Q: What does the study of doping limits (r2SCAN, against HSE06's band edges) give for trigonal SrZrTeO6 (space group P312, No. 149)?
A: The p-type doping limit above the valence-band top is 2.31 eV.

Task: estimate the the study of doping limits (r2SCAN+rVV10, against HSE06's band edges) result for In5P3Te3 (space group Cm).
Answer: p-type doping limit above the valence-band top -0.24 eV and n-type doping limit below the conduction-band bottom -0.222 eV

Task: estimate the the study of doping limits (r2SCAN, against HSE06's band edges) result for orthorhombic Zn2GaO2N (space group Cmc21, No. 36).
Answer: p-type doping limit above the valence-band top 2.26 eV and n-type doping limit below the conduction-band bottom -0.73 eV

Task: estimate the the study of doping limits (r2SCAN, against HSE06's band edges) result for tetragonal InPS4 (space group I-4, No. 82).
Answer: p-type doping limit above the valence-band top 0.42 eV

Q: What does the study of doping limits (r2SCAN+rVV10, against HSE06's band edges) give for tetragonal CaGa2Te4 (space group I422, No. 97)?
A: The p-type doping limit above the valence-band top is 0.21 eV and the n-type doping limit below the conduction-band bottom is -0.249 eV.

Q: What does the study of doping limits (r2SCAN+rVV10, against HSE06's band edges) give for hexagonal InS (space group P63/mmc, No. 194)?
A: The p-type doping limit above the valence-band top is 0.12 eV and the n-type doping limit below the conduction-band bottom is -0.76 eV.

Task: estimate the the study of doping limits (r2SCAN, against HSE06's band edges) result for orthorhombic Ga3SiCN3 (space group Pmn21, No. 31).
Answer: p-type doping limit above the valence-band top 1.91 eV, n-type doping limit below the conduction-band bottom 0.94 eV and higher doping limit 1.91 eV

Q: What does the study of doping limits (r2SCAN, against HSE06's band edges) give for monoclinic GaAl2As3 (space group Cc, No. 9)?
A: The p-type doping limit above the valence-band top is -0.44 eV, the n-type doping limit below the conduction-band bottom is -0.14 eV and the lower doping limit is -0.44 eV.

Task: estimate the the study of doping limits (r2SCAN, against HSE06's band edges) result for kesterite-type Cu2ZnSiS4.
Answer: p-type doping limit above the valence-band top 0.32 eV, n-type doping limit below the conduction-band bottom 1.58 eV and lower doping limit 0.32 eV

Task: estimate the the study of doping limits (r2SCAN, against HSE06's band edges) result for monoclinic ZnBeSi2N4 (space group Pc, No. 7).
Answer: p-type doping limit above the valence-band top 1.82 eV, n-type doping limit below the conduction-band bottom 1.87 eV and lower doping limit 1.82 eV

Task: estimate the the study of doping limits (r2SCAN, against HSE06's band edges) result for Ga2Ti2O7 (space group P2/m).
Answer: p-type doping limit above the valence-band top 2.09 eV and n-type doping limit below the conduction-band bottom 0.30 eV